CsLa2Br4Cl (#140)
functional: DD-r²SCANH with spin-orbit coupling
calculated bandgap energy: 0.8 eV

VBO4 (I-4), no spin
functional: r²SCAN+U
calculated bandgap energy: 3.3 eV

ordered CoIn0.2Ga0.8 (#166)
functional: r²SCAN
E_f: -0.1 eV/atom

KNb(CN)4 (#89)
functional: GGA-PBEsol
net magnetic moment μ: 0.0 μB per atom

Sr3Sc2O5I2 (#139)
functional: r²SCAN+rVV10
V/N: 20 A^3/atom

U2HfO6 (P21/m)
functional: r²SCAN
V/N: 13 A^3/atom

Rb2Cr3O6 (#162)
functional: PBE+U
remark: the magnetic order is undecided
maximum atomic magnetic moment μ_max: 2.38 μ_B
magnetisation μ_0M: 0.60 T
Fermi-level spin polarization magnitude: 100 %
E(lowest non-FM order) − E(FM): 0.0 meV per magnetic atom

NpCm2O5 (#166)
functional: r²SCAN
rigidity modulus: 62 GPa
modulus of elasticity: 165 GPa

LuTaN2 (#225)
functional: r²SCAN
net magnetic moment μ: 0.0 μB per atom

EuB2O3F2 (P31m)
functional: GGA-PBEsol
PBEsol bandgap without the f bands for the valence state in the Hubbard-I approximation: 7.1 eV

NaHgO (#129)
functional: HSE
calculated bandgap energy: 2.6 eV

Y2Ni2Sn (#71)
functional: GGA-PBE
calculated bandgap energy: 0.0 eV

K3CuC4 (#194)
functional: HSE
calculated minimum direct band gap: 3.98 eV

Cs2PdI2Br4 (#139)
functional: r²SCAN+rVV10
net magnetic moment μ: 0.0 μB per atom

CuFeI4 (#23)
functional: r²SCAN+rVV10
mass density: 5.00 g cm⁻³
E_hull (compound itself excluded from the hull): -40 meV per atom
cohesive energy (E_coh): 2.79 eV/atom

La3NdFe4O12 (#6)
functional: r²SCAN+U
V/N: 12 A^3/atom